DFT results

hexagonal Sn2CoTa6 [#189] was studied in DFT (r2SCAN), where its Drude plasma frequency equals 2.61 eV, its rms Fermi velocity ⟨v_F²⟩^(1/2) equals 3.13 ×10⁵ m/s, its figure of merit ρ_0λ equals 23.9 ×10⁻¹⁶ Ω m², its lowest plasma frequency ω_p equals 2.20 eV, its Drude plasma energy (maximum over directions) equals 3.27 eV and its ρλ product along the best axis equals 15.8 ×10⁻¹⁶ Ω m².
Within DFT (r2SCAN), ZrTaOs [Imma] is found to have an electric field gradient (EFG) V_zz at zirconium nuclei of 5.76 ×10²¹ V/m², an electric field gradient asymmetry η at the zirconium nucleus of 0.41, a Zr quadrupolar coupling constant C_Q (absolute value) of 24.5 MHz, a Zr NQR frequency ν_NQR (highest line) of 7.14 MHz, an electric field gradient (EFG) V_zz at tantalum nuclei of 15.1 ×10²¹ V/m² and an electric field gradient asymmetry η at the tantalum nucleus of 0.89.
Within r2SCAN+rVV10, triclinic TaAg2RbBr8 [#2] is found to have an occupation n_4p per Rb atom of 6.0, an occupied Rb 4p band center relative to the valence band maximum of -10.42 eV, an occupation n_4d per Ag atom of 9.9, an occupied Ag 4d band center relative to the valence band maximum of -2.64 eV, an occupation n_5d per Ta atom of 3.4 and an occupation n_4p per Br atom of 5.4.
alpha-sodium trioxovanadate(V) [#15] was studied in DFT (r2SCAN), where its K_0 equals 37 GPa.
Within r2SCAN+rVV10, cubic CuYFr2Br6 [#225] is found to have a Bader volume averaged over Fr sites of 41.1 Å^3, a Bader volume averaged over Y sites of 14.7 Å^3, a Bader volume averaged over Cu sites of 13.3 Å^3 and a Bader volume averaged over Br sites of 36.0 Å^3.
monoclinic In2Na2Se3S [#5] was studied in r2SCAN+rVV10, where its In quadrupolar coupling constant C_Q (absolute value) equals 117 MHz, its In NQR frequency ν_NQR (highest line) equals 19.5 MHz, its electric field gradient (EFG) V_zz at sulfur nuclei equals -9.77 ×10²¹ V/m², its electric field gradient asymmetry η at the sulfur nucleus equals 0.80, its S quadrupolar coupling constant C_Q (absolute value) equals 16.4 MHz and its S NQR frequency ν_NQR (highest line) equals 9.02 MHz.
Within DFT (r2SCAN), triclinic WCrLi4Po2O12 [#1] is found to have an electric field gradient (EFG) V_zz at chromium nuclei of 3.45 ×10²¹ V/m², an electric field gradient asymmetry η at the chromium nucleus of 0.36, a Cr quadrupolar coupling constant C_Q (absolute value) of 12.5 MHz, a Cr NQR frequency ν_NQR (highest line) of 6.38 MHz, an electric field gradient (EFG) V_zz at tungsten nuclei of 16.0 ×10²¹ V/m² and an electric field gradient asymmetry η at the tungsten nucleus of 0.24.
tetragonal AuPdTi3 [#107] was studied in DFT (r2SCAN), where its mean Bader charge on titanium atoms equals 0.72 e, its mean Bader charge on palladium atoms equals -1.03 e and its mean Bader charge on gold atoms equals -1.12 e.
Within DFT (r2SCAN), rhombohedral dichromium carbide (Cr2C) [#166] is found to have a cell volume per atom of 10.9 Å3/atom.
orthorhombic Sn3LaBa [#63] was studied in DFT (r2SCAN), where its Bader volume averaged over Ba sites equals 30.5 Å^3, its Bader volume averaged over La sites equals 27.1 Å^3 and its Bader volume averaged over Sn sites equals 38.8 Å^3.
Within DFT (r2SCAN), tetragonal Au4Cu5Pt [#123] (remark: metallic, and in good metals electrons carry most of the heat) is found to have a bulk modulus divided by modulus of rigidity of 4.18, a compressional wave velocity of 3.83 km/s, a transverse acoustic velocity of 1.63 km/s, an average sound velocity of 1.84 km/s, a Debye characteristic temperature of 226 K and a minimum lattice thermal conductivity of 0.67 W/mK.
Within DFT (r2SCAN), cubic Zn16Ca6N [#229] is found to have an ε″ (interband, 3 eV) of 9.8 and an ε″ (interband, 5 eV) of 4.5.
Within r2SCAN+rVV10, tetragonal SbTe3 [#123] is found to have a K_0 of 58 GPa.
Within DFT (r2SCAN), hexagonal SnZr5Sb3 [#193] is found to have an enthalpy of formation of -0.76 eV per atom.
Within DFT (r2SCAN), Sc6PtBi2 [P-62m] is found to have a C11 of 130 GPa, a C12 of 51.9 GPa, a C13 of 55.0 GPa, a C33 of 101 GPa and a C44 of 48.7 GPa.
Within DFT (r2SCAN), tetragonal Ga4Au3PdCa2 [#115] is found to have an ε″ (interband, 0.5 eV) of 87, an ε″ (interband, 0.75 eV) of 74, an ε″ (interband, 1 eV) of 43, an ε″ (interband, 1.25 eV) of 25, an ε″ (interband, 1.5 eV) of 20 and an ε″ (interband, 2 eV) of 14.